rVV10+SOC predicts that tetragonal LaMnSiN (P4/nmm, No. 129) (uniaxial strain ∥ [001]: -3.6%) has a net magnetic moment μ of 0.28 μ_B/atom.